LDA predicts that gallium chloride [#2] has a lowest zone-centre optic mode frequency (negative when imaginary) of 22.87 cm⁻¹.
r2SCAN predicts that RbAuICl [#160] has a lowest zone-centre optic mode frequency (negative when imaginary) of 47.16 cm⁻¹, an average high-frequency dielectric constant of 2.425, a direction-averaged n(0) of 1.557 and a linear birefringence (e-ray index minus o-ray index) of 0.263.
LDA predicts that Al2At3 [#141] has a lowest zone-centre optic mode frequency (negative when imaginary) of -46.07 cm⁻¹.
HSE06 gives δ-AuSn [P63/mmc] (-0.5% uniaxial strain along [0001]) a lowest zone-centre optic mode frequency (negative when imaginary) of 51.81 cm⁻¹.
LDA gives Mg2SiSn [I4/mmm] a lowest zone-centre optic mode frequency (negative when imaginary) of 98.12 cm⁻¹.
BEEF-vdW predicts that rhombohedral diantimony tritelluride (+2.4% shear strain between [11-20] and [0001]) has a lowest zone-centre optic mode frequency (negative when imaginary) of 41.91 cm⁻¹.
PBEsol gives GaAl2N3 [#186] (at 8 GPa) a lowest zone-centre optic mode frequency (negative when imaginary) of 86.25 cm⁻¹, a lattice thermal conductivity at 300 K, averaged over x, y and z of 170.6 W m-1 K-1, a basal-plane (⊥ c) lattice thermal conductivity at T = 300 K of 207.0 W m-1 K-1, a lattice thermal conductivity κL along c at 300 K of 97.70 W m-1 K-1 and an average lattice thermal conductivity of the isotopically pure crystal at 300 K of 179.8 W m-1 K-1.
PBEsol gives LaAsO3 [#160] a lowest zone-centre optic mode frequency (negative when imaginary) of 105.3 cm⁻¹, a lattice thermal conductivity at 300 K, averaged over x, y and z of 2.398 W m-1 K-1, a basal-plane (⊥ c) lattice thermal conductivity at T = 300 K of 2.649 W m-1 K-1, a lattice thermal conductivity κL along c at 300 K of 1.897 W m-1 K-1, an average lattice thermal conductivity of the isotopically pure crystal at 300 K of 2.399 W m-1 K-1 and an average high-frequency dielectric constant of 3.461.
SevenNet-0 (machine-learned potential) gives Cd2Fe3Si [#166] (+0.8% biaxial strain in the (0001) plane) a lowest zone-centre optic mode frequency (negative when imaginary) of 91.95 cm⁻¹.
PBEsol gives PtIr2Cu3 [P-6m2] a lowest zone-centre optic mode frequency (negative when imaginary) of 42.20 cm⁻¹.
AM05 gives L12 Pt3Ag [#221] a lowest zone-centre optic mode frequency (negative when imaginary) of 127.4 cm⁻¹.
PBEsol gives Nb3W2Mo [#10] a lowest zone-centre optic mode frequency (negative when imaginary) of 106.6 cm⁻¹.
r2SCAN predicts that TeO2 [Fdd2] (+4.5% shear strain between [100] and [010]) has a lowest zone-centre optic mode frequency (negative when imaginary) of 136.8 cm⁻¹.
PBEsol predicts that NbVCu2Ge4 [#99] has a lowest zone-centre optic mode frequency (negative when imaginary) of 104.3 cm⁻¹.
r2SCAN predicts that M'-type yttrium orthotantalate (-0.5% biaxial strain in the (010) plane) has a lowest zone-centre optic mode frequency (negative when imaginary) of 120.5 cm⁻¹, an average high-frequency dielectric constant of 4.300 and a direction-averaged n(0) of 2.074.
PBEsol predicts that Ga2Al2B3P7 [#44] has a lowest zone-centre optic mode frequency (negative when imaginary) of 81.93 cm⁻¹.
PBEsol predicts that CsRbLa2O4 [P-6m2] has a lowest zone-centre optic mode frequency (negative when imaginary) of 34.76 cm⁻¹, an average high-frequency dielectric constant of 4.052, a direction-averaged n(0) of 2.013 and a linear birefringence (e-ray index minus o-ray index) of -0.122.
SevenNet-l3i5 (machine-learned potential) predicts that BaCaAuAs [#216] has a lowest zone-centre optic mode frequency (negative when imaginary) of 53.34 cm⁻¹.
HSE06 predicts that Mg2Cd2S3Se [#156] has a lowest zone-centre optic mode frequency (negative when imaginary) of 34.63 cm⁻¹.
HSE06 predicts that LiAl2 [#225] has a lowest zone-centre optic mode frequency (negative when imaginary) of 199.7 cm⁻¹.
r2SCAN gives SrCu2GaSn [#44] a lowest zone-centre optic mode frequency (negative when imaginary) of 70.59 cm⁻¹.
MACE-MPA-0 (machine-learned potential) predicts that Na2TiCrTe4 [#10] has a lowest zone-centre optic mode frequency (negative when imaginary) of 39.25 cm⁻¹.
In experiments on La2O3 (P-3m1), the electronic permittivity is 4 (from refractive index squared). In experiments on La2O3 (phase not stated), the refractive index is 1.88 (at 525 nm, approximate, for 500-550 nm). r2SCAN predicts that lanthanum sesquioxide [#60] has a lowest zone-centre optic mode frequency (negative when imaginary) of 63.22 cm⁻¹, an average high-frequency dielectric constant of 4.289 and a direction-averaged n(0) of 2.071.
PBEsol gives AuPd2Zn [#139] a lowest zone-centre optic mode frequency (negative when imaginary) of 134.6 cm⁻¹.